| formula | symmetry | functional | result |
|---|---|---|---|
| AuCaSn | Imm2, #44 | PBEsol + spin-orbit coupling | ωp (E ∥ a) 3.4 eV; plasma frequency along the b axis 3.7 eV; Drude plasma energy ħω_p in the c direction 3.2 eV |
| ε-tantalum mononitride | P-62m, #189 | r²SCAN | ħΩ_p 3.2 eV; square root of the mean-square Fermi velocity 0.75 ×10⁶ m/s; sum of the spin-up and spin-down DOS at the Fermi energy 0.08 per eV per atom; λ 0.12; transport electron-phonon coupling constant 0.13; median phonon energy weighted by α_tr²F(ω)/ω 23 meV |
| InTi4N2S | P-6m2 | r²SCAN | ωp (E ∥ a) 4.0 eV; Drude plasma energy ħω_p in the c direction 2.9 eV |
| MoW3 | I4/mmm, #139 | r²SCAN | ħΩ_p 7.5 eV; square root of the mean-square Fermi velocity 0.90 ×10⁶ m/s; sum of the spin-up and spin-down DOS at the Fermi energy 0.42 per eV per atom; λ 0.29; transport electron-phonon coupling constant 0.28; median phonon energy weighted by α_tr²F(ω)/ω 21 meV |
| Hf2NiV3 | R-3m, #166 | r²SCAN | ωp (E ∥ a) 3.5 eV; Drude plasma energy ħω_p in the c direction 2.8 eV |
| isoferroplatinum (FePt3) | - | GGA-PBEsol | spin-resolved plasma frequency ωp (each spin) 3.0 eV; density of states at the Fermi level per spin 0.40 per eV per atom; electron-phonon coupling strength for carriers of either spin 0.30; transport electron-phonon coupling constant for each spin channel 0.33 |
| ZrPtCu4 | F-43m | r²SCAN | ħΩ_p 2.6 eV; square root of the mean-square Fermi velocity 0.41 ×10⁶ m/s; sum of the spin-up and spin-down DOS at the Fermi energy 0.21 per eV per atom; λ 0.13; transport electron-phonon coupling constant 0.13; median phonon energy weighted by α_tr²F(ω)/ω 14 meV |
| Mg6Cu16Si7 | Fm-3m | r²SCAN | ħΩ_p 4.5 eV; square root of the mean-square Fermi velocity 0.75 ×10⁶ m/s; electron–phonon coupling-weighted log-average phonon energy ħω_log 21 meV; Allen–Dynes root-mean-square phonon frequency ω2 26 meV; λ⟨ω²⟩ 140 meV²; phonon energy at which the cumulative electron-phonon coupling λ(ω) reaches half its total 21 meV |
| Pd3Te2 | R32, #155 | r²SCAN | ħΩ_p 3.7 eV; square root of the mean-square Fermi velocity 0.59 ×10⁶ m/s; sum of the spin-up and spin-down DOS at the Fermi energy 0.33 per eV per atom; λ 0.20; transport electron-phonon coupling constant 0.22; median phonon energy weighted by α_tr²F(ω)/ω 14 meV |
| Hf6GaBi2 | P-62m | r²SCAN | ħΩ_p 1.8 eV; square root of the mean-square Fermi velocity 0.30 ×10⁶ m/s; electron–phonon coupling-weighted log-average phonon energy ħω_log 12 meV; Allen–Dynes root-mean-square phonon frequency ω2 14 meV; λ⟨ω²⟩ 35 meV²; phonon energy at which the cumulative electron-phonon coupling λ(ω) reaches half its total 13 meV |
| Al8Cu4Tb | I4/mmm, #139 | r²SCAN | ħΩ_p 4.6 eV; square root of the mean-square Fermi velocity 0.70 ×10⁶ m/s; electron–phonon coupling-weighted log-average phonon energy ħω_log 21 meV; Allen–Dynes root-mean-square phonon frequency ω2 27 meV; λ⟨ω²⟩ 180 meV²; phonon energy at which the cumulative electron-phonon coupling λ(ω) reaches half its total 22 meV |
| AsNbNi | Pnma, #62 | r²SCAN | ωp (E ∥ a) 2.1 eV; plasma frequency along the b axis 1.9 eV; Drude plasma energy ħω_p in the c direction 2.1 eV |
| Ti2CdC | P63/mmc | r²SCAN | ħΩ_p 4.2 eV; square root of the mean-square Fermi velocity 0.48 ×10⁶ m/s; sum of the spin-up and spin-down DOS at the Fermi energy 0.43 per eV per atom; λ 0.23; transport electron-phonon coupling constant 0.27; median phonon energy weighted by α_tr²F(ω)/ω 25 meV |
| CuLa3Mg3Pt2 | P-62m, #189 | PBEsol + spin-orbit coupling | ωp (E ∥ a) 2.5 eV; Drude plasma energy ħω_p in the c direction 3.9 eV |
| InLaNi2 | Pmma, #51 | r²SCAN | ħΩ_p 3.6 eV; square root of the mean-square Fermi velocity 0.44 ×10⁶ m/s; sum of the spin-up and spin-down DOS at the Fermi energy 0.50 per eV per atom; λ 0.39; transport electron-phonon coupling constant 0.37; median phonon energy weighted by α_tr²F(ω)/ω 11 meV |
| D022 tantalum trialuminide | I4/mmm, #139 | r²SCAN | ωp (E ∥ a) 1.9 eV; Drude plasma energy ħω_p in the c direction 2.0 eV |
| InSbSn | P3m1, #156 | r²SCAN | ωp (E ∥ a) 5.9 eV; Drude plasma energy ħω_p in the c direction 6.4 eV |
| N6Ti4Zr | Cmcm, #63 | GGA-PBEsol | ħΩ_p 3.2 eV; square root of the mean-square Fermi velocity 0.33 ×10⁶ m/s; sum of the spin-up and spin-down DOS at the Fermi energy 0.36 per eV per atom; λ 0.79; transport electron-phonon coupling constant 0.87; median phonon energy weighted by α_tr²F(ω)/ω 34 meV |
| P2Sb2Ti3Zr | P3m1, #156 | PBEsol + spin-orbit coupling | ħΩ_p 2.1 eV; square root of the mean-square Fermi velocity 0.31 ×10⁶ m/s; sum of the spin-up and spin-down DOS at the Fermi energy 0.30 per eV per atom; λ 0.13; transport electron-phonon coupling constant 0.15; median phonon energy weighted by α_tr²F(ω)/ω 27 meV |
| D023-Ga3Zr | - | r²SCAN | ωp (E ∥ a) 5.5 eV; Drude plasma energy ħω_p in the c direction 3.6 eV |
| Pd8In2Se | P4/mmm | r²SCAN | ħΩ_p 3.0 eV; square root of the mean-square Fermi velocity 0.44 ×10⁶ m/s; electron–phonon coupling-weighted log-average phonon energy ħω_log 12 meV; Allen–Dynes root-mean-square phonon frequency ω2 15 meV; λ⟨ω²⟩ 43 meV²; phonon energy at which the cumulative electron-phonon coupling λ(ω) reaches half its total 12 meV |
| In5LaRh | P4/mmm, #123 | r²SCAN | ħΩ_p 4.7 eV; square root of the mean-square Fermi velocity 0.81 ×10⁶ m/s; electron–phonon coupling-weighted log-average phonon energy ħω_log 11 meV; Allen–Dynes root-mean-square phonon frequency ω2 13 meV; λ⟨ω²⟩ 45 meV²; phonon energy at which the cumulative electron-phonon coupling λ(ω) reaches half its total 12 meV |
| pyrite-type copper ditelluride | - | r²SCAN | ħΩ_p 3.3 eV; square root of the mean-square Fermi velocity 0.42 ×10⁶ m/s; electron–phonon coupling-weighted log-average phonon energy ħω_log 8.8 meV; Allen–Dynes root-mean-square phonon frequency ω2 11 meV; λ⟨ω²⟩ 69 meV²; phonon energy at which the cumulative electron-phonon coupling λ(ω) reaches half its total 8.4 meV |
| Ir2LaSi2 | P4/nmm, #129 | PBEsol + spin-orbit coupling | ħΩ_p 3.7 eV; square root of the mean-square Fermi velocity 0.43 ×10⁶ m/s; sum of the spin-up and spin-down DOS at the Fermi energy 0.48 per eV per atom; λ 0.50; transport electron-phonon coupling constant 0.51; median phonon energy weighted by α_tr²F(ω)/ω 13 meV |
| BiNiZr | F-43m, #216 | PBEsol + spin-orbit coupling | ħΩ_p 4.0 eV; square root of the mean-square Fermi velocity 0.43 ×10⁶ m/s; electron–phonon coupling-weighted log-average phonon energy ħω_log 11 meV; Allen–Dynes root-mean-square phonon frequency ω2 14 meV; λ⟨ω²⟩ 110 meV²; phonon energy at which the cumulative electron-phonon coupling λ(ω) reaches half its total 11 meV |
| CuIr2La2 | Immm, #71 | PBEsol + spin-orbit coupling | ħΩ_p 3.8 eV; square root of the mean-square Fermi velocity 0.43 ×10⁶ m/s; sum of the spin-up and spin-down DOS at the Fermi energy 0.62 per eV per atom; λ 0.62; transport electron-phonon coupling constant 0.60; median phonon energy weighted by α_tr²F(ω)/ω 8.3 meV |
| PtTe | R-3m, #166 | r²SCAN | ωp (E ∥ a) 6.4 eV; Drude plasma energy ħω_p in the c direction 4.6 eV |
| Ag3SnTe4 | I-42m, #121 | PBEsol + spin-orbit coupling | ωp (E ∥ a) 2.5 eV; Drude plasma energy ħω_p in the c direction 2.5 eV |
| RhSi3Th | I4mm, #107 | r²SCAN | ωp (E ∥ a) 4.5 eV; Drude plasma energy ħω_p in the c direction 2.8 eV |
| Al2Ge2Y | P-3m1, #164 | r²SCAN | ħΩ_p 4.8 eV; square root of the mean-square Fermi velocity 0.79 ×10⁶ m/s; sum of the spin-up and spin-down DOS at the Fermi energy 0.29 per eV per atom; λ 0.32; transport electron-phonon coupling constant 0.37; median phonon energy weighted by α_tr²F(ω)/ω 16 meV |
| Cr2Te4Ti | C2/m, #12 | GGA-PBEsol | ħω_p (majority spin) 2.0 eV; majority-spin electronic density of states N_↑(EF) 0.36 per eV per atom; majority-spin electron–phonon coupling constant λ 0.50; majority-spin transport electron-phonon coupling constant 0.55; ħω_p (minority spin) 1.6 eV; Fermi-level DOS of minority-spin electrons 0.25 per eV per atom |
| Al2Au2Sr | P4/nmm, #129 | PBEsol + spin-orbit coupling | ωp (E ∥ a) 5.1 eV; Drude plasma energy ħω_p in the c direction 2.9 eV |